First-principles data

Q: What does DFT-r2SCAN give for a Se$_\text{Ga}$ center in zinc-blende GaN (1 in 16)?
A: The theoretical widest gap near the Fermi level is 0.837 eV and the theoretical gap between filled and empty levels is 0.837 eV.
Experimentally, undoped GaN (zincblende, F-43m) has a band gap of 3.23 eV (298 K).

Task: estimate the DFT-HSE06 result for the B$_{3}$Hf$_{2}$ (100) surface [Cmcm] (3.4 Å film).
Answer: work function 4.12 eV

Q: What does HSE06+D3 give for a sheet of CuC4N2H4Cl2 [C2/m] (1 layer)?
A: The ionization potential is 6.86 eV.

Q: What does PBEsol+D3(BJ) give for a sheet of In2Si2TeS5 (remark: doubtful: it includes the strain energy of another functional's geometry)?
A: The energy of mixing from InSiTe3 and InSiS3 as such sheets is 11.13 meV/atom.

Task: estimate the r2SCAN+D3(BJ) result for I [Cmcm].
Answer: lattice constant a 7.224 Å, lattice constant b 5.064 Å and lattice constant c 9.369 Å

Task: estimate the DFT-PBEsol result for a v$_\text{Si}^{×}$ center (site 8 of 8) in CGeSi$_{2}$ [Cm] (48-atom cell, from the pure elements).
Answer: formation energy -0.70 eV

Q: What does DFT-HSE06 give for the O$_{7}$Sc$_{2}$V$_{2}$ (010) surface [C2/m] (4.4 Å film)?
A: The ionization potential is 4.17 eV.

Q: What does MACE-MPA-0 (machine-learned potential) give for As substituting for Sn in UAu2Sn [R-3m] (1 in 8)?
A: The substitution energy is 0.63 eV.

Q: What does PBEsol+D3 give for Ag$_{2}$BaS$_{2}$SeSnTe [P1] (remark: doubtful: it includes the strain energy of another functional's geometry)?
A: The energy of mixing from BaAg2SnS3Se and BaAg2SnTe3Se in the P1 structure is 19.34 meV/atom.

Task: estimate the HISS result for TlSe-type GaInTe$_{2}$ [I4/mcm].
Answer: theoretical band gap 0.30 eV

Task: estimate the vdW-DF2 result for an In$_\text{Au}$ center in Au$_{2}$Ge$_{2}$MgSr [C2/m] (1 in 8).
Answer: density of states within about 0.4 eV of the Fermi level 0.386 states/eV per atom

Q: What does r2SCAN+SOC give for the Ba$_{3}$Bi$_{2}$Na$_{3}$P (10$\bar{1}$0) surface [P$\bar{6}$2m] (14.5 Å film) (remark: doubtful: it includes the strain energy of another functional's geometry)?
A: The surface energy is 0.60 J/m².